First-principles data

Q: What does r²SCAN+SOC give for Li₂CuVS₃Se (Cm)?
A: The excess enthalpy over a mechanical mixture of R3m Cu₃VS₃Se and R3m Li₃VS₃Se is -3.738 meV per atom.